tetragonal InAlP2 (P-4m2, No. 115), point defect Ce_Al | r2SCAN | d_NN(Ce–P) at q = +1 2.67 Å | off-center distance of the Ce dopant, charge state +1 0.44 Å | d_NN(Ce–P) at q = 0 2.77 Å | off-center distance of the Ce dopant, charge state 0 0.04 Å